{"compound": "ordered InSb0.25As0.75", "space_group": "P-43m", "method": "DFT-PBE", "energy of formation [eV per atom]": -0.21}
{"compound": "Hf7Ba2S16", "space_group": "R-3", "method": "DFT-r2SCAN", "remark": "doubtful: it includes the strain energy of another functional's geometry", "energy of formation [eV per atom]": -1.86}
{"compound": "ordered Mg0.125Cd0.875Se0.375Te0.625", "space_group": "Cm", "method": "DFT-PBE", "energy of formation [eV per atom]": -0.57}
{"compound": "Ag4AsBr", "space_group": "R-3m", "method": "PBE+D3", "remark": "doubtful: it includes the strain energy of another functional's geometry", "energy of formation [eV per atom]": 0.06}
{"compound": "MgLa2O4", "space_group": "I4/mmm", "method": "DFT-PBE", "energy of formation [eV per atom]": -3.03}
{"compound": "Cu3InO2", "space_group": "Pmma", "method": "DFT-r2SCAN", "energy of formation [eV per atom]": -0.46}
{"compound": "BaSn", "space_group": "Cmcm", "method": "PET-OMat-S (machine-learned potential)", "energy of formation [eV per atom]": -0.71}
{"compound": "Zn4BaSi3", "space_group": "P4/mmm", "method": "DFT-PBE", "energy of formation [eV per atom]": -0.17}
{"compound": "massicot (PbO)", "system": "Pca2_1 starting structure", "method": "SevenNet-l3i5 (machine-learned potential)", "remark": "doubtful: it includes the strain energy of another functional's geometry", "energy of formation [eV per atom]": -1.10, "measured": "formation enthalpy = -217.3 kJ/mol, or -1.126 eV/atom (massicot (yellow), 298.15 K)"}
{"compound": "Zn5MgS6", "space_group": "Cm", "method": "MACE-MPA-0 (machine-learned potential)", "energy of formation [eV per atom]": -0.91}
{"compound": "In2MgN2", "space_group": "R-3m", "method": "MACE-MPA-0 (machine-learned potential)", "energy of formation [eV per atom]": -0.20}
{"compound": "hexagonal CdTe", "method": "PBE+D3(BJ)", "energy of formation [eV per atom]": -0.34, "measured": "CdTe (zincblende, F-43m): formation enthalpy = -100.8 kJ/mol (300 K)"}
{"compound": "TaVO5", "space_group": "Pm", "method": "DFT-PBEsol", "energy of formation [eV per atom]": -2.55}
{"compound": "TaZr3C4", "space_group": "Pm-3m", "method": "DFT-r2SCAN", "energy of formation [eV per atom]": -0.99}
{"compound": "Nb2Hf5N7", "space_group": "C2/m", "method": "DFT (LDA)", "remark": "doubtful: it includes the strain energy of another functional's geometry", "energy of formation [eV per atom]": -1.95}
{"compound": "CuNiBC", "space_group": "Amm2", "method": "DFT-r2SCAN", "remark": "doubtful: it includes the strain energy of another functional's geometry", "energy of formation [eV per atom]": 0.34}